DFT results

La1 Pt4 Zn6 in #187 was studied in r2SCAN meta-GGA, where its mean Bader atomic volume of lanthanum equals 21.1 Å³, its mean Bader atomic volume of platinum equals 22.3 Å³ and its mean Bader atomic volume of zinc equals 12.6 Å³.
Pd2ZrIn in Fm-3m was studied in r2SCAN meta-GGA, where its elastic constant C11 equals 174 GPa, its elastic constant C12 equals 141 GPa and its elastic constant C44 equals 58.9 GPa.
CsWAsO6 in Ima2 was studied in r2SCAN meta-GGA, where its Bader partial charge averaged over Cs sites equals 0.91 e, its Bader partial charge averaged over W sites equals 3.15 e, its Bader partial charge averaged over As sites equals 2.96 e and its Bader partial charge averaged over O sites equals -1.17 e.
P2 Sb1 Se3 Y6 in #12 was studied in r2SCAN meta-GGA, where its Bader partial charge averaged over Y sites equals 1.76 e, its Bader partial charge averaged over Sb sites equals -1.79 e, its Bader partial charge averaged over P sites equals -2.10 e and its Bader partial charge averaged over Se sites equals -1.53 e.
Within r2SCAN+rVV10, the Mössbauer hyperfine parameters of 121Sb in Ca11 Sb10 in #139 is found to have an average isomer shift relative to InSb of 0.28 mm/s.
Within HSE06 hybrid DFT, Cs4AuCl3 in Cmmm is found to have a theoretical band gap of 3.98 eV.
Al1 Na2 O6 Rh2 in #12 was studied in r2SCAN meta-GGA, where its ΔH_f equals -1.77 eV per atom.
Ba12 P1 Pt5 in #12 was studied in r2SCAN+rVV10, where its mean atomic volume equals 45.4 A^3/atom.
In2 O7 Rh2 in #227 was studied in r2SCAN meta-GGA, where its Im ε_inter at ħω = 0.5 eV equals 20, its Im ε_inter at ħω = 0.75 eV equals 6.1, its Im ε_inter at ħω = 1 eV equals 3.5, its Im ε_inter at ħω = 1.25 eV equals 0.45, its Im ε_inter at ħω = 1.5 eV equals 0.60 and its Im ε_inter at ħω = 2 eV equals 1.3.
C15H12FN3O2 in #2 was studied in r2SCAN+rVV10, where its valence-band hole effective mass at an angle of 5° to a equals 5.0 m_0 and its effective mass of holes in the b direction equals 34 m_0.
Within r2SCAN+rVV10, Np1 Rb3 Te6 Y2 in #12 is found to have a magnetization of 0.10 T.
Ca1 Ir1 Pd1 Sn2 in #129 was studied in r2SCAN meta-GGA, where its real part of the dielectric constant at a wavelength of 633 nm equals -9.2 and its imaginary part of the dielectric function at 633 nm equals 9.5.
Cs2 O7 Pu2 Sr1 in #139 was studied in r2SCAN meta-GGA, where its mean atomic volume equals 18.4 A^3/atom.
Bi2 In1 Na3 in #14 was studied in r2SCAN+rVV10, where its In 5s contribution to N(E_F) in states per eV per In atom equals 0.00, its In 5p contribution to N(E_F) in states per eV per In atom equals 0.00, its Bi 6s contribution to N(E_F) in states per eV per Bi atom equals 0.00 and its Bi 6p contribution to N(E_F) in states per eV per Bi atom equals 0.007.
Mo1 Nb1 O6 V1 in #15 was studied in r2SCAN+U, where its dE_g/dP equals -8.4 meV/GPa, its theoretical derivative of the band gap with respect to ln V equals 1.83 eV, its theoretical volume deformation potential of the minimum direct band gap equals 1.56 eV, its d(log moment)/d(log volume) equals 0.28 and its inverse volume compressibility equals 217 GPa.
Within r2SCAN meta-GGA, Co1 Pt1 in #12 is found to have an Im ε_inter at ħω = 3 eV of 15 and an Im ε_inter at ħω = 5 eV of 6.4.